Computed values

Task: estimate the MS1 result for Y4Se3S (space group Pm-3m, #221).
Answer: mean density of states in a window of roughly ±0.4 eV centred on EF 0.484 states/eV per atom

Q: What does r²SCAN give for Li substituting for Ag in PtAg3 (space group Pm-3m) (1 in 24)?
A: The mean density of states in a window of roughly ±0.4 eV centred on EF is 0.282 states/eV per atom.

Task: estimate the PBEsol result for In substituting for Al (next to 6 Al, 3 Co, 2 Ni and 3 Rh) in RhCoNiAl3 (space group P3m1) (16.7% In).
Answer: mean density of states in a window of roughly ±0.4 eV centred on EF 0.555 states/eV per atom, spin polarization P close to the Fermi level -3.88 % and maximum local spin moment 0.631 μ_B

Task: estimate the r²SCAN result for Ti substituting for Ta in Ta2Nb2Mn (space group I4/mmm) (1 in 10).
Answer: mean density of states in a window of roughly ±0.4 eV centred on EF 0.891 states/eV per atom

Task: estimate the rev-vdW-DF2 result for Se substituting for Te (5-fold site) in La4Te7 (space group Cmm2) (1 in 21).
Answer: mean density of states in a window of roughly ±0.4 eV centred on EF 0.149 states/eV per atom

Q: What does r²SCAN+rVV10 give for Hf6MnVN2 (space group Amm2)?
A: The mean density of states in a window of roughly ±0.4 eV centred on EF is 0.579 states/eV per atom, the spin polarization P close to the Fermi level is -14.10 % and the maximum local spin moment is 3.629 μ_B.

Task: estimate the WC result for Ga(Au) (next to 9 Au and 3 Sn) in zeta′-Au5Sn (1 in 20) (remark: doubtful).
Answer: mean density of states in a window of roughly ±0.4 eV centred on EF 0.281 states/eV per atom

Task: estimate the r²SCAN result for neutral La(Y) in LaYGaAl (space group F-43m, #216) (32-atom cell).
Answer: mean density of states in a window of roughly ±0.4 eV centred on EF 0.438 states/eV per atom

Task: estimate the r²SCAN result for neutral Pd(i) in Hf2PdNi3Al2 (space group P3m1, #156) (32-atom cell).
Answer: mean density of states in a window of roughly ±0.4 eV centred on EF 0.508 states/eV per atom

Q: What does rev-vdW-DF2 give for Ta substituting for Bi in rhombohedral Bi (space group R-3m) (1 in 32) (remark: doubtful)?
A: The mean density of states in a window of roughly ±0.4 eV centred on EF is 0.436 states/eV per atom.

Q: What does PBEsol give for neutral V(In) (12-fold site) in Y3PdIn5 (space group P31m, #157) (27-atom cell)?
A: The mean density of states in a window of roughly ±0.4 eV centred on EF is 0.420 states/eV per atom.

Q: What does PBEsol give for neutral V(Zn) (next to 4 Ag, 2 La and 6 Zn) in LaAg5Zn7 (space group C2, #5) (26-atom cell)?
A: The mean density of states in a window of roughly ±0.4 eV centred on EF is 0.395 states/eV per atom.

Task: estimate the LDA result for neutral V(Pt) (4-fold site) in Ca2RhPt3Si4 (space group P-4m2, #115) (40-atom cell).
Answer: mean density of states in a window of roughly ±0.4 eV centred on EF 0.428 states/eV per atom

Task: estimate the HSE06 result for a neutral H interstitial in TaAu4 (space group C2/m) (30-atom cell).
Answer: mean density of states in a window of roughly ±0.4 eV centred on EF 0.450 states/eV per atom

Q: What does LDA give for Ni substituting for Cu (site 1 of 2) in Pt3Cu4 (space group R3) (1 in 16)?
A: The mean density of states in a window of roughly ±0.4 eV centred on EF is 0.762 states/eV per atom.

Task: estimate the HISS result for neutral Ba(i) in BaMg4Ge3 (space group P4/mmm, #123) (32-atom cell).
Answer: mean density of states in a window of roughly ±0.4 eV centred on EF 0.135 states/eV per atom